Computed values

reaction Rh(C2H5)F5* + H* → RhF5* + C2H6* on the Rh(111) surface | harmonic transition-state theory on r²SCAN+rVV10//rev-vdW-DF2 (remark: the same calculation in rev-vdW-DF2 missed its lab check on barriers; the energy of spin polarization is rev-vdW-DF2's; only an estimate, as no saddle converged; the slab's lower magnetic state isn't used) | log10(k_f/s⁻¹) at 200 °C, per site at unit coverages: -1.9 | log10(k_f/s⁻¹) at 300 °C, per site at unit coverages: 0.8 | log10(k_f/s⁻¹) at 400 °C, per site at unit coverages: 2.6 | base-10 logarithm of the per-site reverse rate constant in s⁻¹ at 300 °C and unit coverages: -5.4
dissociation of C2H6* into C2H5* and H* on Si-terminated hexagonal MoSi2(10-11) | harmonic transition-state theory on rev-vdW-DF2 (remark: this method missed its lab check on barriers) | log10(k_f/s⁻¹) at 200 °C: -2.6 | log10(k_f/s⁻¹) at 300 °C: -0.3 | log10(k_f/s⁻¹) at 400 °C: 1.4 | base-10 logarithm of the per-site reverse rate constant in s⁻¹ at 300 °C and unit coverages: -1.8 | reactive sticking coefficient at 300 °C (log10): -12.2
reaction Mo(cyclo[CCHCHCHCH])CpCl2* → MoCpCl2* + cyclo[CCHCHCHCH]* on Mo(110) | harmonic transition-state theory on optB88-vdW//rev-vdW-DF2 (remark: the same calculation in rev-vdW-DF2 missed its lab check on barriers) | log10(k_f/s⁻¹) at 200 °C: 2.0 | log10(k_f/s⁻¹) at 300 °C: 3.9 | log10(k_f/s⁻¹) at 400 °C: 5.2 | base-10 logarithm of the per-site reverse rate constant in s⁻¹ at 300 °C and unit coverages: 8.0
cleavage of Al(C2H5)Br2* into AlBr2* and C2H5* on γ-TiAl(110) terminated by Al | harmonic transition-state theory on r²SCAN+rVV10//rev-vdW-DF2 (remark: the same calculation in rev-vdW-DF2 missed its lab check on barriers; the slab's lower magnetic state isn't used) | log10(k_f/s⁻¹) at 200 °C: 9.3 | log10(k_f/s⁻¹) at 300 °C: 9.8 | log10(k_f/s⁻¹) at 400 °C: 10.2 | base-10 logarithm of the per-site reverse rate constant in s⁻¹ at 300 °C and unit coverages: 11.6 | reactive sticking coefficient at 300 °C (log10): 0.0
H2* + Cl* → HCl* + H* on RuAl (100), Al-terminated surface | harmonic transition-state theory on rev-vdW-DF2 (remark: this method missed its lab check on barriers; probably too high; only an estimate, as no saddle converged) | log10(k_f/s⁻¹) at 200 °C, per site at unit coverages: -4.9 | log10(k_f/s⁻¹) at 300 °C, per site at unit coverages: -2.1 | log10(k_f/s⁻¹) at 400 °C, per site at unit coverages: -0.2
I abstraction from adsorbed SiI3OC(CH3)(CHC(CH3)(O)), giving SiI2OC(CH3)(CHC(CH3)(O))* + I*, on Ni/Si-terminated NiSi(111) | harmonic transition-state theory on r²SCAN+rVV10//rev-vdW-DF2 (remark: the same calculation in rev-vdW-DF2 missed its lab check on barriers; a lower, chelated state may have been missed; the barrier may be too low, as DFT didn't follow the whole path) | log10(k_f/s⁻¹) at 200 °C: 11.2 | log10(k_f/s⁻¹) at 300 °C: 11.5 | log10(k_f/s⁻¹) at 400 °C: 11.6
the reaction Ir(CH2CHCH2)* → Ir(CH2CCH2)* + H* on Ir(111) | harmonic transition-state theory on rev-vdW-DF2 (remark: this method missed its lab check on barriers) | log10(k_f/s⁻¹) at 200 °C: 3.1 | log10(k_f/s⁻¹) at 300 °C: 4.7 | log10(k_f/s⁻¹) at 400 °C: 5.8 | base-10 logarithm of the per-site reverse rate constant in s⁻¹ at 300 °C and unit coverages: 7.4
splitting of surface-bound NH2NH into surface-bound NH2 and NH on the nitrogen-terminated (10-11) face of the epsilon phase of TaN | harmonic transition-state theory on RPBE//rev-vdW-DF2 | log10(k_f/s⁻¹) at 200 °C: 11.9 | log10(k_f/s⁻¹) at 300 °C: 12.2 | log10(k_f/s⁻¹) at 400 °C: 12.4 | base-10 logarithm of the per-site reverse rate constant in s⁻¹ at 300 °C and unit coverages: -15.4
reaction Ru(cymene)(chd)* → Ru(cyclo[CH2CHCHCHCHCH])(cymene)* + H* on Ru(0001) precovered with 3.8 NH per nm², 1.59 nm² cell, chd: 1,3-cyclohexadiene, cymene: p-cymene | harmonic transition-state theory on RPBE//rev-vdW-DF2 (remark: may be too fast, as any rise to the separated fragments isn't counted; the reactant is unbound in this method, so this means little) | log10(k_f/s⁻¹) at 200 °C: -3.1 | log10(k_f/s⁻¹) at 300 °C: -0.3 | log10(k_f/s⁻¹) at 400 °C: 1.7
dissociation of H from adsorbed SiH2OC(CH3)(CHC(CH3)(O)), leaving SiHOC(CH3)(CHC(CH3)(O))* with H* also adsorbed, at Ni(111) | harmonic transition-state theory on r²SCAN+rVV10//rev-vdW-DF2 (remark: the same calculation in rev-vdW-DF2 missed its lab check on barriers) | log10(k_f/s⁻¹) at 200 °C: 13.0 | log10(k_f/s⁻¹) at 300 °C: 13.1 | log10(k_f/s⁻¹) at 400 °C: 13.1 | base-10 logarithm of the per-site reverse rate constant in s⁻¹ at 300 °C and unit coverages: 9.7
the reaction CCHCHCCC* → CCHCHC* + C2* on Al/Ir-terminated IrAl(110) | harmonic transition-state theory on RPBE//rev-vdW-DF2 | log10(k_f/s⁻¹) at 200 °C: -5.3 | log10(k_f/s⁻¹) at 300 °C: -2.1 | log10(k_f/s⁻¹) at 400 °C: 0.1 | base-10 logarithm of the per-site reverse rate constant in s⁻¹ at 300 °C and unit coverages: 0.0
the reaction NH3* + F* → NH2* + HF* on Ni-terminated δ-Ni2Si(100) (axes b < a < c) | harmonic transition-state theory on RPBE//rev-vdW-DF2 | log10(k_f/s⁻¹) at 200 °C, per site at unit coverages: 0.4 | log10(k_f/s⁻¹) at 300 °C, per site at unit coverages: 2.5 | log10(k_f/s⁻¹) at 400 °C, per site at unit coverages: 4.1 | base-10 logarithm of the per-site reverse rate constant in s⁻¹ at 300 °C and unit coverages: 11.3
chlorine transfer from adsorbed SiCl2I2 to the Si-terminated TiSi(210) surface (b < c < a setting) to form adsorbed SiClI2 | harmonic transition-state theory on r²SCAN+rVV10//rev-vdW-DF2 (remark: the same calculation in rev-vdW-DF2 missed its lab check on barriers; an adsorbate has partly split; it probably has a faster way to split; no saddle was found on the path) | log10(k_f/s⁻¹) at 200 °C: 10.7 | log10(k_f/s⁻¹) at 300 °C: 11.3 | log10(k_f/s⁻¹) at 400 °C: 11.7
reaction Al(acac)Cl2* → AlCl2* + acac* on Al-terminated θ-CuAl2(001), acac: acetylacetonate | harmonic transition-state theory on RPBE//rev-vdW-DF2 (remark: an adsorbate has partly split; DFT didn't follow the whole path) | log10(k_f/s⁻¹) at 200 °C: 2.9 | log10(k_f/s⁻¹) at 300 °C: 4.8 | log10(k_f/s⁻¹) at 400 °C: 6.1
reaction Co(tmeda)(C2H5)Cl* → Co(tmeda)(C2H4)Cl* + H* on Al/Co-terminated CoAl(110), tmeda: tetramethylethylenediamine | harmonic transition-state theory on optB88-vdW//rev-vdW-DF2 (remark: the same calculation in rev-vdW-DF2 missed its lab check on barriers; the program warned about an electronic state) | log10(k_f/s⁻¹) at 200 °C: 10.5 | log10(k_f/s⁻¹) at 300 °C: 10.9 | log10(k_f/s⁻¹) at 400 °C: 11.3
the reaction CCC* → C2* + C* on Al/Sc-terminated Al3Sc(111) | harmonic transition-state theory on optB88-vdW//rev-vdW-DF2 (remark: the same calculation in rev-vdW-DF2 missed its lab check on barriers) | log10(k_f/s⁻¹) at 200 °C: 2.2 | log10(k_f/s⁻¹) at 300 °C: 4.1 | log10(k_f/s⁻¹) at 400 °C: 5.5
CoSi(100) surface step SiCH2CHCH2(a) → CH2CHCH2(a) + Si(a) (Co/Si-terminated face) | harmonic transition-state theory on optB88-vdW//rev-vdW-DF2 (remark: the same calculation in rev-vdW-DF2 missed its lab check on barriers) | log10(k_f/s⁻¹) at 200 °C: 3.4 | log10(k_f/s⁻¹) at 300 °C: 5.0 | log10(k_f/s⁻¹) at 400 °C: 6.1 | base-10 logarithm of the per-site reverse rate constant in s⁻¹ at 300 °C and unit coverages: 4.8
SiBr2N(CH3)2* → N(CH3)2* + SiBr2* on Si-terminated TaSi2(10-12) | harmonic transition-state theory on optB88-vdW//rev-vdW-DF2 (remark: the same calculation in rev-vdW-DF2 missed its lab check on barriers) | log10(k_f/s⁻¹) at 200 °C: 5.4 | log10(k_f/s⁻¹) at 300 °C: 6.8 | log10(k_f/s⁻¹) at 400 °C: 7.8 | base-10 logarithm of the per-site reverse rate constant in s⁻¹ at 300 °C and unit coverages: 8.2
*TiHNCl → *TiNCl + *H on the N/Ti-terminated TiN(100) facet | harmonic transition-state theory on optB88-vdW//rev-vdW-DF2 (remark: the same calculation in rev-vdW-DF2 missed its lab check on barriers) | log10(k_f/s⁻¹) at 200 °C: -4.4 | log10(k_f/s⁻¹) at 300 °C: -1.3 | log10(k_f/s⁻¹) at 400 °C: 0.9 | base-10 logarithm of the per-site reverse rate constant in s⁻¹ at 300 °C and unit coverages: 8.1
the reaction CH3NCH2* → CH3NCH* + H* on Co(0001) | harmonic transition-state theory on optB88-vdW//rev-vdW-DF2 (remark: the same calculation in rev-vdW-DF2 missed its lab check on barriers) | log10(k_f/s⁻¹) at 200 °C: 12.0 | log10(k_f/s⁻¹) at 300 °C: 12.2 | log10(k_f/s⁻¹) at 400 °C: 12.4 | base-10 logarithm of the per-site reverse rate constant in s⁻¹ at 300 °C and unit coverages: 7.9 | reactive sticking coefficient at 300 °C (log10): 0.0
reaction SiH3N(CH3)2* → N(CH3)2* + SiH3* on Si-terminated IrSi(011) (axes b < a < c) precovered with 3.8 PF3 per nm², slab area 1.57 × 10⁻¹⁴ cm² per cell | harmonic transition-state theory on RPBE//rev-vdW-DF2 (remark: only an estimate, as no saddle converged; may be too fast, as any rise to the separated fragments isn't counted; the reactant is unbound in this method, so this means little) | log10(k_f/s⁻¹) at 200 °C: 2.9 | log10(k_f/s⁻¹) at 300 °C: 4.7 | log10(k_f/s⁻¹) at 400 °C: 6.0
dissociation step Mo(NH3)Br2(ad) → MoBr2(ad) + NH3(ad) on β-Mo2N(001) with mixed Mo/N termination | harmonic transition-state theory on rev-vdW-DF2 (remark: this method missed its lab check on barriers) | log10(k_f/s⁻¹) at 200 °C: 4.7 | log10(k_f/s⁻¹) at 300 °C: 6.3 | log10(k_f/s⁻¹) at 400 °C: 7.3
surface reaction SiH4* + Br* → SiH3* + HBr* on the Si-terminated (111) surface of C54 TiSi2 | harmonic transition-state theory on r²SCAN+rVV10//rev-vdW-DF2 (remark: the same calculation in rev-vdW-DF2 missed its lab check on barriers; a pose with a barely broken bond is lower) | log10(k_f/s⁻¹) at 200 °C, per site at unit coverages: 1.8 | log10(k_f/s⁻¹) at 300 °C, per site at unit coverages: 3.2 | log10(k_f/s⁻¹) at 400 °C, per site at unit coverages: 4.3
reaction Al(CH3)2Cl* + RhCl(PF3)2* → Al(CH3)2Cl2* + Rh(PF3)2* on the Al/Rh-terminated RhAl(110) surface | harmonic transition-state theory on r²SCAN+rVV10//rev-vdW-DF2 (remark: the same calculation in rev-vdW-DF2 missed its lab check on barriers; only an estimate, as no saddle converged; further bonds break past the saddle) | log10(k_f/s⁻¹) at 200 °C, per site at unit coverages: -2.4 | log10(k_f/s⁻¹) at 300 °C, per site at unit coverages: 0.3 | log10(k_f/s⁻¹) at 400 °C, per site at unit coverages: 2.2 | base-10 logarithm of the per-site reverse rate constant in s⁻¹ at 300 °C and unit coverages: -4.0
reaction Ni(acac)* + H* → Ni* + Hacac* on Si-terminated NiSi2(111), Hacac: acetylacetone (enol), acac: acetylacetonate | harmonic transition-state theory on optB88-vdW//rev-vdW-DF2 (remark: the same calculation in rev-vdW-DF2 missed its lab check on barriers; the barrier may be far too high, as the path may not begin at the reactant's lowest pose; only an estimate, as no saddle converged) | log10(k_f/s⁻¹) at 200 °C, per site at unit coverages: -2.6 | log10(k_f/s⁻¹) at 300 °C, per site at unit coverages: 0.5 | log10(k_f/s⁻¹) at 400 °C, per site at unit coverages: 2.6 | base-10 logarithm of the per-site reverse rate constant in s⁻¹ at 300 °C and unit coverages: 5.3